Computed values

crystal	symmetry	case	method	result
LiCu3(213)	I4/mmm	-	DFT-r2SCAN	surface energy per unit area 1.3 J/m^2
Y2Pd5Si2	P4/mmm	-	DFT-r2SCAN	ΔE_f -0.9 eV atom⁻¹
Na3GaO3(11-1)	P21/c	-	DFT-r2SCAN	surface energy per unit area 0.6 J/m^2
Ba2MoO4	I4/mmm	no spin	r2SCAN+rVV10	volume per atom 15 Å^3/atom
LiFe2Ir4Ga	I41/amd	-	DFT-r2SCAN	ΔE_f -0.3 eV atom⁻¹
tungsten mononitride(100)	Pm-3m	-	DFT-r2SCAN	r2SCAN-calculated energy of nondissociative adsorption of H2O -0.98 eV
ordered Mg0.8Cd0.2Te(11-20)	P3m1	-	the study of adsorption in HSE06 (starting from r2SCAN+rVV10's structures)	HSE06-calculated oxygen adsorption energy ΔE_O 1.12 eV; HSE06-calculated sulfur adsorption energy ΔE_S 0.46 eV; difference in adsorption energies (O minus S) at the HSE06 level 0.66 eV
KNbO2	P-62m	-	DFT-r2SCAN	magnetic moment 0.0 Bohr magnetons per atom